DFT results

PET-MAD-S 1.6 (machine-learned potential) run on Ti4S7Te in R3m, #160 (remark: without LO-TO splitting) finished: highest-frequency Γ mode without LO–TO splitting = 377 cm-1
MACE-MPA-0 (machine-learned potential) run on Hf4AlC2As in P-6m2, #187 finished: C44 = 108.5 GPa, VRH Poisson's ratio = 0.243, aggregate compressional wave velocity VP = 5.004 km s⁻¹, polycrystalline transverse sound velocity = 2.914 km s⁻¹, θD from elastic constants = 380.1 K